Computed values

Q: What does HSE06+SOC give for CB electrons in AgAl5Se8 (P-42m, #111)?
A: The Seebeck coefficient S at T = 900 K and doping concentration 1e+18 cm⁻³ is -580 μV/K, the Seebeck coefficient S at T = 900 K and doping concentration 1e+19 cm⁻³ is -387 μV/K, the Seebeck coefficient S at T = 900 K and doping concentration 1e+20 cm⁻³ is -222 μV/K and the Seebeck coefficient S at T = 900 K and doping concentration 1e+21 cm⁻³ is -106 μV/K.

Task: estimate the HSE06+SOC result for holes in the valence band of BaCa2H14Ti2 (I4/mmm, #139).
Answer: Seebeck coefficient S at T = 900 K and doping concentration 1e+18 cm⁻³ 688 μV/K, Seebeck coefficient S at T = 900 K and doping concentration 1e+19 cm⁻³ 490 μV/K, Seebeck coefficient S at T = 900 K and doping concentration 1e+20 cm⁻³ 292 μV/K and Seebeck coefficient S at T = 900 K and doping concentration 1e+21 cm⁻³ 100 μV/K

Q: What does r2SCAN+SOC give for CB electrons in F4MgSn (P-1, #2)?
A: The Seebeck coefficient S at T = 900 K and doping concentration 1e+18 cm⁻³ is -786 μV/K, the Seebeck coefficient S at T = 900 K and doping concentration 1e+19 cm⁻³ is -588 μV/K, the Seebeck coefficient S at T = 900 K and doping concentration 1e+20 cm⁻³ is -390 μV/K and the Seebeck coefficient S at T = 900 K and doping concentration 1e+21 cm⁻³ is -193 μV/K.

Task: estimate the HSE06+SOC result for holes in the valence band of BaN2O2Si2 (Pbcn, #60).
Answer: Seebeck coefficient S at T = 900 K and doping concentration 1e+18 cm⁻³ 757 μV/K, Seebeck coefficient S at T = 900 K and doping concentration 1e+19 cm⁻³ 559 μV/K, Seebeck coefficient S at T = 900 K and doping concentration 1e+20 cm⁻³ 363 μV/K and Seebeck coefficient S at T = 900 K and doping concentration 1e+21 cm⁻³ 185 μV/K

Task: estimate the r2SCAN+SOC result for CB electrons in SrTeO4 (strontium tellurate) (Pbcn, #60).
Answer: Seebeck coefficient S at T = 900 K and doping concentration 1e+18 cm⁻³ -565 μV/K, Seebeck coefficient S at T = 900 K and doping concentration 1e+19 cm⁻³ -368 μV/K, Seebeck coefficient S at T = 900 K and doping concentration 1e+20 cm⁻³ -182 μV/K and Seebeck coefficient S at T = 900 K and doping concentration 1e+21 cm⁻³ -53 μV/K

Q: What does r2SCAN+SOC give for electrons in LiH2AsO4 (Pna21)?
A: The Seebeck coefficient S at T = 900 K and doping concentration 1e+18 cm⁻³ is -569 μV/K, the Seebeck coefficient S at T = 900 K and doping concentration 1e+19 cm⁻³ is -372 μV/K and the Seebeck coefficient S at T = 900 K and doping concentration 1e+20 cm⁻³ is -185 μV/K.

Task: estimate the r2SCAN+SOC result for CB electrons in S2SeSn3 (P-3m1, #164) (remark: The undoped crystal's own electrons and holes change the coefficient by 10 μV/K or more up to 10¹⁸ per cm³ at 300 K, up to 10¹⁹ at 600 K and up to 10²⁰ at 900 K, and the second set's often at heavier doping and lower temperature too. Those values hang on the gap, and on giving electrons and holes the same relaxation time. r2SCAN usually makes a gap too narrow. HSE06 gives these bands a gap of 0.17 eV).
Answer: Seebeck coefficient S at T = 900 K and doping concentration 1e+18 cm⁻³ -20 μV/K, Seebeck coefficient S at T = 900 K and doping concentration 1e+19 cm⁻³ -40 μV/K, Seebeck coefficient S at T = 900 K and doping concentration 1e+20 cm⁻³ -145 μV/K and Seebeck coefficient S at T = 900 K and doping concentration 1e+21 cm⁻³ -82 μV/K

Task: estimate the r2SCAN+SOC result for holes in the valence band of C3Ca3N3Rh (P6_3/m, #176) (remark: The undoped crystal's own electrons and holes change the coefficient by 10 μV/K or more up to 10¹⁸ per cm³ at 600 K and up to 10¹⁹ at 900 K, and the second set's often at heavier doping and lower temperature too. Those values, of which some even have their sign reversed, hang on the gap, and on giving electrons and holes the same relaxation time. r2SCAN usually makes a gap too narrow. HSE06 gives these bands a gap of 1.29 eV).
Answer: Seebeck coefficient S at T = 900 K and doping concentration 1e+18 cm⁻³ -309 μV/K, Seebeck coefficient S at T = 900 K and doping concentration 1e+19 cm⁻³ 241 μV/K, Seebeck coefficient S at T = 900 K and doping concentration 1e+20 cm⁻³ 415 μV/K and Seebeck coefficient S at T = 900 K and doping concentration 1e+21 cm⁻³ 218 μV/K

Task: estimate the HSE06+SOC result for CB electrons in Fe2P-type GePt2 (P-62m, #189).
Answer: Seebeck coefficient S at T = 900 K and doping concentration 1e+18 cm⁻³ 8 μV/K, Seebeck coefficient S at T = 900 K and doping concentration 1e+19 cm⁻³ 8 μV/K, Seebeck coefficient S at T = 900 K and doping concentration 1e+20 cm⁻³ 8 μV/K and Seebeck coefficient S at T = 900 K and doping concentration 1e+21 cm⁻³ 9 μV/K

Task: estimate the HSE06 hybrid DFT result for CB electrons in HoOCl (holmium oxychloride) (P4/nmm, #129).
Answer: Seebeck coefficient S at T = 900 K and doping concentration 1e+18 cm⁻³ -668 μV/K, Seebeck coefficient S at T = 900 K and doping concentration 1e+19 cm⁻³ -471 μV/K, Seebeck coefficient S at T = 900 K and doping concentration 1e+20 cm⁻³ -282 μV/K and Seebeck coefficient S at T = 900 K and doping concentration 1e+21 cm⁻³ -152 μV/K

Task: estimate the r2SCAN+SOC result for holes in Li7Sn2 (Cmmm) (remark: The undoped crystal's own electrons and holes change the coefficient by 10 μV/K or more up to 10²⁰ per cm³ at 300 K, up to 10²¹ at 600 K and up to 10²¹ at 900 K, and the second set's often at heavier doping and lower temperature too. Those values, of which some even have their sign reversed, hang on the overlap, and on giving electrons and holes the same relaxation time. r2SCAN can close a real gap. HSE06 gives these bands no gap).
Answer: Seebeck coefficient S at T = 900 K and doping concentration 1e+18 cm⁻³ -9 μV/K, Seebeck coefficient S at T = 900 K and doping concentration 1e+19 cm⁻³ -9 μV/K, Seebeck coefficient S at T = 900 K and doping concentration 1e+20 cm⁻³ -8 μV/K and Seebeck coefficient S at T = 900 K and doping concentration 1e+21 cm⁻³ 1 μV/K

Q: What does HSE06+SOC give for holes in the valence band of Ba2S5ZnZr (Cmc2_1, #36)?
A: The Seebeck coefficient S at T = 900 K and doping concentration 1e+18 cm⁻³ is 732 μV/K, the Seebeck coefficient S at T = 900 K and doping concentration 1e+19 cm⁻³ is 534 μV/K, the Seebeck coefficient S at T = 900 K and doping concentration 1e+20 cm⁻³ is 338 μV/K and the Seebeck coefficient S at T = 900 K and doping concentration 1e+21 cm⁻³ is 159 μV/K.

Q: What does r2SCAN+SOC give for holes in the valence band of UB2O6 (uranyl metaborate) (C2/c, #15) (remark: The holes are so heavy that they may hop rather than move in bands, which the calculation assumes)?
A: The Seebeck coefficient S at T = 900 K and doping concentration 1e+18 cm⁻³ is 819 μV/K, the Seebeck coefficient S at T = 900 K and doping concentration 1e+19 cm⁻³ is 621 μV/K, the Seebeck coefficient S at T = 900 K and doping concentration 1e+20 cm⁻³ is 422 μV/K and the Seebeck coefficient S at T = 900 K and doping concentration 1e+21 cm⁻³ is 225 μV/K.

Task: estimate the r2SCAN+SOC result for holes in the valence band of thortveitite-type calcium pyroarsenate (C2/m, #12).
Answer: Seebeck coefficient S at T = 900 K and doping concentration 1e+18 cm⁻³ 846 μV/K, Seebeck coefficient S at T = 900 K and doping concentration 1e+19 cm⁻³ 647 μV/K, Seebeck coefficient S at T = 900 K and doping concentration 1e+20 cm⁻³ 449 μV/K and Seebeck coefficient S at T = 900 K and doping concentration 1e+21 cm⁻³ 252 μV/K

Q: What does r2SCAN+SOC give for CB electrons in Ba2CaSe4Sr (P2/m, #10)?
A: The Seebeck coefficient S at T = 900 K and doping concentration 1e+18 cm⁻³ is -640 μV/K, the Seebeck coefficient S at T = 900 K and doping concentration 1e+19 cm⁻³ is -443 μV/K, the Seebeck coefficient S at T = 900 K and doping concentration 1e+20 cm⁻³ is -250 μV/K and the Seebeck coefficient S at T = 900 K and doping concentration 1e+21 cm⁻³ is -92 μV/K.

Task: estimate the r2SCAN+SOC result for CB electrons in Ca4MgSe5 (R-3m, #166).
Answer: Seebeck coefficient S at T = 900 K and doping concentration 1e+18 cm⁻³ -639 μV/K, Seebeck coefficient S at T = 900 K and doping concentration 1e+19 cm⁻³ -441 μV/K, Seebeck coefficient S at T = 900 K and doping concentration 1e+20 cm⁻³ -246 μV/K and Seebeck coefficient S at T = 900 K and doping concentration 1e+21 cm⁻³ -80 μV/K